DFT-PBEsol predicts that monoclinic O1 S3 Si2 (C2) has a total (electronic + ionic) dielectric constant of 7.0.
B1WC gives tetragonal silver aluminum tin sulfide (AgAlSnS4) (I-4) (under biaxial strain of +1.6% in the (001) plane) a computed direct gap Eg,dir of 2.810 eV.
DFT-PBEsol gives trigonal lithium lead fluoride (Li2PbF6) (P-31m) (remark: without LO-TO splitting) a maximum zone-center phonon frequency (no LO-TO splitting) of 494 cm⁻¹.
DFT-PBEsol gives rhombohedral Cl1 Li4 N1 (R-3m) (under biaxial strain of +0.5% in the (0001) plane) (remark: doubtful) a reciprocal of the direction-averaged inverse hole effective mass of 0.965 m_0.
MACE-MPA-0 (machine-learned potential) predicts that La2Pd3 (Immm) has a volume of 23.2 A^3/atom.
r2SCAN+D3(BJ) gives W2P3 (P63/mmc) a lowest q = 0 optical phonon frequency ν_opt (minus sign if imaginary) of -28.96 cm⁻¹.
DFT-PBEsol gives cubic Hf-Os-Ir-Al compound HfOsIrAl (F-43m) a single-crystal elastic constant C44 of 134.4 GPa, a ν_VRH of 0.274, a polycrystalline P-wave velocity of 5.139 km s⁻¹, a vt (polycrystal) of 2.869 km s⁻¹ and a Debye temperature derived from elastic moduli of 384.1 K.
PBEsol+SOC gives HgSnSbBi (R3m) a density of states within about 0.2 eV of the Fermi energy of 0.250 states/eV per atom and an average electron speed at the Fermi level of 4.651 10⁵ m/s.